Calculated properties

Q: What does r2SCAN ΔSCF give for a pair made of a vacancy on the Se sublattice and a Re atom occupying a W lattice site in 2H-tungsten(IV) selenide (2H polytype, at the measured lattice, charge -1, atom: Re with 5 Se at 2.47 to 2.50 Å, part of the defect) (remark: such values missed their lab check, which had only other elements; the frozen core may make Re's shifts too large)?
A: The core-level Re 4f binding-energy shift (relative to Re on W's site at charge +1) is -1.67 eV, the initial-state part of the Re 4f shift (relative to Re on W's site at charge +1) is -1.66 eV and the final-state (screening) part of the Re 4f shift (relative to Re on W's site at charge +1) is -0.01 eV.